gallium arsenide (GaAs), vacancy-mediated zinc diffusion on the gallium sublattice, path: the lowest for long-range travel, charge -4 by r²SCAN (remark: the pair may not be bound; a rival form or path lies close; this method missed its lab check) => migration energy E_m at ΔV/V_0 = -1.5% (hydrostatic) 2.021 eV, migration energy E_m at ΔV/V_0 = +1.5% (hydrostatic) 2.017 eV, E_m at -2% biaxial (001) in-plane strain, most favourable orientation 1.856 eV, E_m at +2% biaxial (001) in-plane strain, most favourable orientation 1.875 eV, activation energy for migration in the most favorable orientation, uniaxially stressed along [110] to -1% strain 1.962 eV, activation energy for migration in the most favorable orientation, uniaxially stressed along [110] to +1% strain 1.987 eV
zircon-type hafnium silicate, platinum interstitial migration, path: the lowest for long-range travel along one line, charge +2 by r²SCAN (remark: not checked against measurements) => migration energy E_m at ΔV/V_0 = -1.5% (hydrostatic) 1.127 eV, migration energy E_m at ΔV/V_0 = +1.5% (hydrostatic) 1.112 eV, migration energy at -2% biaxial strain in the (001) plane 1.203 eV, migration energy at +2% biaxial strain in the (001) plane 1.033 eV, activation energy for migration in the most favorable orientation, uniaxially stressed along [100] to -1% strain 1.152 eV, activation energy for migration in the most favorable orientation, uniaxially stressed along [100] to +1% strain 1.111 eV
cubic boron arsenide, bromine interstitial migration, path: the lowest for long-range travel, charge +1 by r²SCAN (remark: a rival form or path lies close; an unconfirmed saddle; not checked against measurements) => migration energy E_m at ΔV/V_0 = -1.5% (hydrostatic) 1.127 eV, migration energy E_m at ΔV/V_0 = +1.5% (hydrostatic) 1.102 eV, E_m at -2% biaxial (001) in-plane strain, most favourable orientation 0.705 eV, E_m at +2% biaxial (001) in-plane strain, most favourable orientation 0.900 eV, activation energy for migration in the most favorable orientation, uniaxially stressed along [110] to -1% strain 1.150 eV, activation energy for migration in the most favorable orientation, uniaxially stressed along [110] to +1% strain 1.193 eV
aluminum arsenide (AlAs), helium interstitial migration, path: the lowest for long-range travel, charge 0 by r²SCAN (remark: not checked against measurements) => migration energy E_m at ΔV/V_0 = -1.5% (hydrostatic) 0.762 eV, migration energy E_m at ΔV/V_0 = +1.5% (hydrostatic) 0.722 eV, E_m at -2% biaxial (001) in-plane strain, most favourable orientation 0.762 eV, E_m at +2% biaxial (001) in-plane strain, most favourable orientation 0.707 eV, activation energy for migration in the most favorable orientation, uniaxially stressed along [110] to -1% strain 0.730 eV, activation energy for migration in the most favorable orientation, uniaxially stressed along [110] to +1% strain 0.717 eV
indium phosphide (InP), antimony interstitial migration, path: the lowest for long-range travel, charge +3 by r²SCAN (remark: a rival form or path lies close; this method missed its lab check) => migration energy E_m at ΔV/V_0 = -1.5% (hydrostatic) 0.814 eV, migration energy E_m at ΔV/V_0 = +1.5% (hydrostatic) 0.845 eV, E_m at -2% biaxial (001) in-plane strain, most favourable orientation 0.720 eV, E_m at +2% biaxial (001) in-plane strain, most favourable orientation 0.795 eV, activation energy for migration in the most favorable orientation, uniaxially stressed along [110] to -1% strain 0.777 eV, activation energy for migration in the most favorable orientation, uniaxially stressed along [110] to +1% strain 0.788 eV
boron nitride (BN) (space group F-43m, no. 216), vanadium interstitial migration, path: the lowest for long-range travel, charge +2 by r²SCAN (remark: a change of spin could lower the barrier; a rival form or path lies close; a doubtful electronic state; not checked against measurements) => migration energy E_m at ΔV/V_0 = -1.5% (hydrostatic) 2.111 eV, migration energy E_m at ΔV/V_0 = +1.5% (hydrostatic) 2.225 eV, E_m at +2% biaxial (001) in-plane strain, most favourable orientation 2.237 eV, activation energy for migration in the most favorable orientation, uniaxially stressed along [110] to -1% strain 2.158 eV
bixbyite scandium oxide, vacancy-mediated tin diffusion on the scandium sublattice, path: the lowest for long-range travel, charge -2 by r²SCAN (remark: a rival form or path lies close; not checked against measurements) => migration energy E_m at ΔV/V_0 = -1.5% (hydrostatic) 2.872 eV, migration energy E_m at ΔV/V_0 = +1.5% (hydrostatic) 2.797 eV, E_m at -2% biaxial (001) in-plane strain, most favourable orientation 2.631 eV, E_m at +2% biaxial (001) in-plane strain, most favourable orientation 2.404 eV, activation energy for migration in the most favorable orientation, uniaxially stressed along [110] to -1% strain 2.809 eV, activation energy for migration in the most favorable orientation, uniaxially stressed along [110] to +1% strain 2.723 eV
quartz-type germanium dioxide, nickel interstitial migration, path: the lowest for long-range travel along one line, charge +2 by r²SCAN (remark: a rival form or path lies close; the supercell may bias an open shell's anisotropy; not checked against measurements) => migration energy E_m at ΔV/V_0 = -1.5% (hydrostatic) 0.142 eV, migration energy E_m at ΔV/V_0 = +1.5% (hydrostatic) 0.136 eV, migration energy at -2% biaxial strain in the (001) plane 0.154 eV, migration energy at +2% biaxial strain in the (001) plane 0.096 eV, activation energy for migration in the most favorable orientation, uniaxially stressed along [100] to -1% strain 0.139 eV, activation energy for migration in the most favorable orientation, uniaxially stressed along [100] to +1% strain 0.132 eV
gallium antimonide (GaSb), sodium interstitial migration, path: the lowest for long-range travel, charge +1 by r²SCAN (remark: not checked against measurements) => migration energy E_m at ΔV/V_0 = -1.5% (hydrostatic) 0.962 eV, migration energy E_m at ΔV/V_0 = +1.5% (hydrostatic) 0.900 eV, E_m at -2% biaxial (001) in-plane strain, most favourable orientation 0.974 eV, E_m at +2% biaxial (001) in-plane strain, most favourable orientation 0.879 eV, activation energy for migration in the most favorable orientation, uniaxially stressed along [110] to -1% strain 0.920 eV, activation energy for migration in the most favorable orientation, uniaxially stressed along [110] to +1% strain 0.898 eV
MgO (space group Fm-3m), S migration by the interstitial mechanism, path: the lowest for long-range travel, charge 0 by r²SCAN (remark: a rival form or path lies close; not checked against measurements) => migration energy E_m at ΔV/V_0 = -1.5% (hydrostatic) 1.042 eV, migration energy E_m at ΔV/V_0 = +1.5% (hydrostatic) 1.045 eV, E_m at -2% biaxial (001) in-plane strain, most favourable orientation 0.764 eV, E_m at +2% biaxial (001) in-plane strain, most favourable orientation 0.750 eV, activation energy for migration in the most favorable orientation, uniaxially stressed along [110] to -1% strain 1.052 eV, activation energy for migration in the most favorable orientation, uniaxially stressed along [110] to +1% strain 0.926 eV